According to transition-state theory with Eckart tunneling on r2SCAN-D4//ωB97X-D3(BJ), the vapor-phase ligand metathesis of NbHCl₄ with SiH₄ giving NbH₂Cl₃ and SiH₃Cl (remark: not checked against measurements) has a log10 of the rate constant in cm³ molecule⁻¹ s⁻¹ (100 °C, high-pressure limit) of -26.0, a log10 of the rate constant in cm³ molecule⁻¹ s⁻¹ (200 °C, high-pressure limit) of -23.3, a log10 of the rate constant in cm³ molecule⁻¹ s⁻¹ (300 °C, high-pressure limit) of -21.6 and a log10 of the rate constant in cm³ molecule⁻¹ s⁻¹ (400 °C, high-pressure limit) of -20.3.
According to r2SCAN-D4/SMD//B3LYP-D4, the aqueous oxidation of the Si-Si bond of SiH(OH)2-SiH3 (a cluster model of silicon) by H2O2 (3 further explicit waters, etchant at 1 mol/L, a second alternative to the lowest path found, multistep oxidation) (remark: this method missed its lab check) has a Gibbs energy barrier at 25 °C (largest rise from the reactants or any minimum reached first) of 57.7 kJ/mol.
At the r2SCAN+rVV10 on rescaled rev-vdW-DF2 geometries level, O diffusion into the W(110) surface (5.3 O/nm² (3/cell), weakest-bound adatom, surface → subsurface (≤ 2.15 Å deep), most stable site of each, rest on the surface) (remark: not checked against measurements; the saddle leads to a state with another adatom moved) shows an overall barrier (without zero-point energy) of 4.40 eV.
According to r2SCAN ΔSCF on r2SCAN+rVV10 geometries, a Si atom (bonded to H and 3 C) of intact adsorbed SiHMe3 on p(2×2) asymmetric-dimer reconstruction of clean Ge(100) (surface coverage 0.78 nm⁻²) (remark: not checked against measurements) has a core-level Si 2p3/2 binding-energy shift (relative to Si bonded to H and 3 C in gaseous SiHMe3) of -0.38 eV, an initial-state part of the Si 2p3/2 shift (relative to Si bonded to H and 3 C in gaseous SiHMe3) of 1.70 eV and a final-state (screening) part of the Si 2p3/2 shift (relative to Si bonded to H and 3 C in gaseous SiHMe3) of -2.08 eV.
According to r2SCAN on HSE06 geometries, the Al–W complex (Al_Zr–W_Hf) in hafnium zirconate (space group Pc) (polar orthorhombic phase, Hf and Zr in alternate (001) planes, charge +2, spin 1/2, about C1 symmetry, nucleus: Zr with 7 O at 2.06 to 2.30 Å, 3.64 Å from the atom with the most spin) (remark: the isotropic part lacks core polarization; in a test radical the isotropic part was over 25% off the all-electron value) has an axial ⁹¹Zr hyperfine coupling b (A∥ = a + 2b) of -0.29 MHz.
According to ωB97M-V//ωB97X-D3(BJ), the gas-phase dissociative electron attachment e⁻ + ZrCl3(hfac) → ZrCl3 + hfac⁻ (hfac: hexafluoroacetylacetonato) (remark: not checked against measurements) has a thermochemical threshold energy at 0 K of 1.06 eV.
According to G0W0@ωB97X-D3(BJ)//ωB97X-D3(BJ), gaseous ZnMe(OPh) (name: methyl(phenoxo)zinc) (remark: not checked against measurements) has a binding energy of occupied level 8 (counted from the highest, with levels of like energy grouped) of 14.1 eV, a binding energy of occupied level 9 (counted from the highest, with levels of like energy grouped) of 14.2 eV, a binding energy of occupied level 10 (counted from the highest, with levels of like energy grouped) of 14.4 eV, a binding energy of occupied level 11 (counted from the highest, with levels of like energy grouped) of 15.3 eV, a binding energy of occupied level 12 (counted from the highest, with levels of like energy grouped) of 15.5 eV and a binding energy of occupied level 13 (counted from the highest, with levels of like energy grouped) of 16.6 eV.
According to DFT (r2SCAN), the Σ51 (551)[1-10] symmetric tilt grain boundary in fcc Cu (pulled along its normal at 0 K with the lateral lattice held, 48-site bicrystal 2.5 Å across at its narrowest with boundaries 12 Å apart, 450 eV cutoff, strain counted from the clean bicrystal's length, tension positive) has a normal stress (at 0% strain) of -0.4 GPa, a normal stress (at 3% strain) of 5.3 GPa, a normal stress (at 6% strain) of 9.8 GPa, a normal stress (at 9% strain) of 13.2 GPa, a normal stress (at 12% strain) of 15.8 GPa and a normal stress (at 15% strain) of 17.3 GPa.
At the r2SCAN on r2SCAN+rVV10 geometries level, a surface O atom (bonded to H and 3 La; donating an H bond to Cl; 0.4 Å above the adsorbate-free surface's top heavy atom) beside reacted HCl (split into Cl (on La) and H (on O)) on bare hexagonal La2O3(0001) (coverage 0.83 per nm²) (remark: other products may be lower; a little less sure, as it converged slowly) shows a Bader charge of O (with the core hole, counting its charge) of -0.86 e.
According to rev-vdW-DF2, the band of the rock of NH2 bonded to Si (mixed with the antisymmetric Si-N stretch of NH bonded to two Si; the 3rd highest in wavenumber of 3 such; one mode per cell) at the reacting site before the step N-H* + N-Hf(NH2)3* → (N)2Hf(NH2)2* + NH3 (earlier: HfCl4 binds at N-H and loses Cl as HCl, then NH3 replaces the grafted group's Cl with NH2, releasing HCl (three times)) on β-Si₃N₄(0001) covered with NH₂ (6.0 nm⁻²) and NH (6.0 nm⁻²) (cell area 1.5 nm²) (remark: not checked against measurements; less sure, as it couples to atoms that were held) has an infrared intensity (per cell, field normal to the surface) of 3.9 km/mol.
At the binary-encounter-Bethe (BEB) theory on Hartree-Fock orbitals with an ωB97M-V threshold level, gaseous InPhCl2 (name: dichloro(phenyl)indium) (remark: this method missed its lab check) shows a peak total electron-impact ionization cross section of 21.5 Å².
According to DFT (r2SCAN), F_i defect in amorphous Ga-Zn oxide, cation ratio Ga:Zn = 1:5 (site where it relaxes to a fluoride ion in the -1 charge state, d(F–Ga) = 2.00 Å, d(F–Zn) = 2.04, 2.30 Å, E_F = E_C, μ_F = ½E(F₂)) (remark: a learned potential made the glass; not checked against measurements; one site in one model) has a formation energy (charge -1) of -3.58 eV.
At the dielectric-dependent r2SCAN hybrid on r2SCAN geometries level, In_Ga at the P-core Lomer edge dislocation in gallium monophosphide (space group F-43m) (Burgers vector 1/2⟨110⟩, line along ⟨110⟩, glide plane (001), core structure: 5/7 ring, one defect per 15.4 Å of line) (remark: the same calculation in r2SCAN missed its lab check in Si; the crystal between the cell's cores is strongly sheared) shows a binding energy to the dislocation (positive if they attract, charge 0) of 0.66 eV.
According to LAK on r2SCAN geometries, an O atom (bonded to 4 In; 2.98 Å from the defect) at interstitial H (charge +1; as a hydroxyl; nearest metals In at 2.5 Å, In at 2.6 Å, Zn at 2.7 Å, In at 2.8 Å and Zn at 2.9 Å) in a-In-Zn-O (cation ratio In:Zn = 2:1) (remark: such values missed their lab check; a learned potential made the glass) has a quadrupole coupling C_Q of ¹⁷O of 3.55 MHz.
According to RPBE on r2SCAN geometries, Nbᵢ migration in zirconium(III) nitride (space group Fm-3m) (remark: not checked against measurements) has a migration barrier (in all three dimensions) of 1.11 eV and a solution energy at the highest saddle (against bulk Nb) of 10.89 eV.
At the PBEsol on HSE06 geometries level, a Cr dopant on a Ti site in anatase titanium(IV) oxide (space group I4₁/amd) (charge +1, spin 1/2, about Cs symmetry, nucleus: O with 2 Ti at 1.93 to 1.96 Å and 1 Cr at 1.98 Å, 1.98 Å from the atom with the most spin) shows an isotropic ¹⁷O hyperfine coupling a of 1.22 MHz, an axial ¹⁷O hyperfine coupling b (A∥ = a + 2b) of 1.12 MHz, a quadrupole coupling eQVzz/h of ¹⁷O of -2.56 MHz and a net spin on the atom (in its Voronoi cell) of -0.007 electrons.
At the ωB97M-V//ωB97X-D3(BJ) level, the gas-phase dissociation GaMe2(hmds)⁺ → GaMe2 + hmds⁺ (rearranged) (hmds: bis(trimethylsilyl)amido) (remark: not checked against measurements) shows a dissociation energy at 0 K of 2.05 eV.
According to PBEsol + Kubo-Greenwood, randomly distributed O interstitials in cobalt metal (space group P6₃/mmc) (3.1 defects per 100 lattice sites, initialized ferromagnetically, no phonons, orientationally averaged) (remark: not checked against measurements; functionals differ widely on it) has a residual resistivity of one spin channel alone (spin parallel to the starting moments) of 95 μΩ cm and a residual resistivity of one spin channel alone (spin antiparallel to the starting moments) of 62 μΩ cm.
At the r2SCAN + T-matrix and Boltzmann transport level, a Ni interstitial in monoclinic zirconium(IV) oxide (charge state +2, free-carrier scattering neglected, directionally averaged) (remark: this method missed its lab check on dopants that give free carriers; the defect's scattering is probably a little low; the host's anharmonic force constants fit less well than usual) shows a lattice thermal conductivity at 300 K (1e17 defects/cm³) of 10.8 W/(m K), a lattice thermal conductivity at 300 K (1e18 defects/cm³) of 10.8 W/(m K), a lattice thermal conductivity at 300 K (1e19 defects/cm³) of 10.6 W/(m K), a lattice thermal conductivity at 300 K (1e20 defects/cm³) of 9.42 W/(m K) and a lattice thermal conductivity at 300 K (1e21 defects/cm³) of 5.66 W/(m K).
At the harmonic transition-state theory on RPBE//rev-vdW-DF2 level, the reaction Co(Me-amd)2* + H* → Co(Me-amd)* + HMe-amd* on Co/Si-terminated CoSi2(110) (HMe-amd: N,N'-dimethylacetamidine, Me-amd: N,N'-dimethylacetamidinate) (remark: the saddle is only one stage's, and another may be higher; DFT didn't follow the whole path) shows a log10 of the forward rate constant in s⁻¹ (200 °C, per site at unit coverages) of 2.8, a log10 of the forward rate constant in s⁻¹ (300 °C, per site at unit coverages) of 4.7, a log10 of the forward rate constant in s⁻¹ (400 °C, per site at unit coverages) of 6.0 and a log10 of the backward rate constant in s⁻¹ (300 °C, per site at unit coverages) of -19.8.
At the harmonic transition-state theory on rev-vdW-DF2 level, the reaction cyclo[C(CH3)(SiI)CHCHCHCH]* → cyclo[C(CH3)(Si)CHCHCHCH]* + I* on Sc/Si-terminated ScSi(010) (axes c < a < b) (remark: this method missed its lab check on barriers) shows a log10 of the forward rate constant in s⁻¹ (200 °C) of 12.2, a log10 of the forward rate constant in s⁻¹ (300 °C) of 12.3, a log10 of the forward rate constant in s⁻¹ (400 °C) of 12.3 and a log10 of the backward rate constant in s⁻¹ (300 °C, per site at unit coverages) of -9.5.
At the r2SCAN+rVV10//rev-vdW-DF2 level, SiI3CH3 adsorbed on Si/Ti-terminated Ti5Si3(0001) (remark: the same calculation in rev-vdW-DF2 missed its lab check on binding energies; run without spin, with rev-vdW-DF2's change with spin added; the program warned about an electronic state; some starts fell apart, so it may be short-lived) shows a harmonic free energy of adsorption at 10 Pa (200 °C) of -0.44 eV, a harmonic free energy of adsorption at 10 Pa (300 °C) of -0.17 eV and a harmonic free energy of adsorption at 10 Pa (400 °C) of 0.10 eV.
According to DFT (r2SCAN), decohesion between adjacent (10-14) planes in aluminum(III) oxide (space group R-3c) (corundum-type structure, a cut that shares one atomic plane's atoms between the two sides, with O outermost on both sides) has a longitudinal elastic stiffness along the plane's normal of 486 GPa.
At the DFT (r2SCAN) level, Al on Y's site next to a vacancy of O in cubic Y2O3 (space group Ia-3) (charge +1, C1 symmetry) shows a mean distance from Al to 4 O neighbours (for the defect's Al) of 1.859 Å and a net spin moment of 1 μB.